Calculated properties

GGA-PBEsol gives Er/Ta co-substituted anatase TiO<sub>2</sub> with 1 Er and 1 Ta on the Ti sublattice per 8 f.u. (space group P1, fully optimized lattice, most stable atomic arrangement found, axes referred to ideal anatase with a ≤ b) (remark: the same calculation in r2SCAN+rVV10 missed its lab check; the cell is polar, so this may be a frozen ferroelectric's response) a soft-mode frequency along a of 125 cm-1, a soft-mode frequency along b of 118 cm-1, a soft-mode frequency along c of 265 cm-1, a soft-mode share of the ionic permittivity along a of 0.22, a soft-mode share of the ionic permittivity along b of 0.23 and a soft-mode share of the ionic permittivity along c of 0.20.